{"formula": "Ta3CN2", "sg": "R32, #155", "xc": "MACE-MPA-0 (machine-learned potential)", "V/N [Å^3/atom]": 11}